First-principles data

Ta3Nb2TiC6 (P1), neutral C interstitial, 24-atom cell; r²SCAN; near-Fermi-level density of states (DOS, window half-width ≈ 0.4 eV) 0.302 states/eV per atom
tetragonal Ag-Al compound Ag2Al5 (I4/mmm); r²SCAN; near-Fermi-level density of states (DOS, window half-width ≈ 0.4 eV) 0.338 states/eV per atom
monoclinic In2Ga2P3As (Pm), neutral indium-on-gallium antisite defect (site 2 of 4), 32-site supercell, all Δμ = 0 relative to the elemental phases; r²SCAN; formation energy 0.26 eV
BaSrCrO4 (P21/m), (010) surface, 11.5 Å film; r²SCAN+rVV10 (remark: doubtful: it includes the strain energy of another functional's geometry); γ_surf 0.72 J/m²
orthorhombic cesium potassium rubidium arsenide Cs2KRbAs6 (Fmm2); HSE (remark: doubtful: the cell and its end members may not have kept one structure); energy relative to the composition-weighted average of CsRbAs3 and CsKAs3 in their Fmmm forms 1.250 meV per atom
tetragonal titanium rhodium silicide TiRh2Si(100) surface (I4/mmm), slab thickness = 5.9 Å; r²SCAN; work function Φ 4.30 eV
tetragonal Ti2Co2Ni2GaAl (P-4m2), neutral vacant cobalt site, 32-site supercell, all Δμ = 0 relative to the elemental phases; PET-OMat-S (machine-learned potential); formation energy 0.96 eV
rhombohedral magnesium silver chloride MgAgCl3(11-20) surface (R-3), slab thickness = 9.7 Å; r²SCAN; ionization energy 7.22 eV
monoclinic SrAsH(110) surface (P21/m), slab thickness = 6.3 Å; r²SCAN; CBM depth below vacuum 2.28 eV
Ni5GeAs (P4/mmm), neutral Ni vacancy (10-fold site), 28-atom cell; r²SCAN; mean outward displacement of first-shell atoms from the defect site -0.032 Å; displacement d_max of the most displaced host atom 0.086 Å
monoclinic Ga5AlAs2Sb4 (Pm), tin on the aluminum site, 1-in-4 replacement; r²SCAN+SOC (remark: doubtful: it includes the strain energy of another functional's geometry); ΔE_sub 1.07 eV
BiInO3 (R3c); LDA (remark: doubtful: it includes the strain energy of another functional's geometry); formation energy per atom -1.76 eV/atom